r2SCAN ΔSCF gives an O atom (neighbours Ga at 1.82 Å (which has 4 O), In at 2.16 Å (6 O), In at 2.28 Å (4 O); 2.71 Å from the defect) at interstitial H (charge -1; as H on metal; nearest metals In at 1.7 Å, Ga at 2.9 Å, In at 2.9 Å, Ga at 3.4 Å and Ga at 3.5 Å) in low-density amorphous structure of InGaZnO4 at 5.53 grams per cubic centimetre (remark: not checked against measurements; a learned potential made the glass; usually not the lowest form at this charge; includes a lasting rearrangement of the glass; without the cell's charged background, about 0.2 eV higher per unit of positive charge) an O 1s BE shift vs. mean O BE of the defect-free film of -0.63 eV.